Calculations on SiMe3F adsorbed on Si(100)-(2×1), with one OH and one H on each dimer, and every OH on the same side of the row (coverage 0.85 per nm², intact) with r2SCAN+rVV10 (remark: not checked against measurements) yield a binding energy to the surface (negative if bound) of -0.44 eV.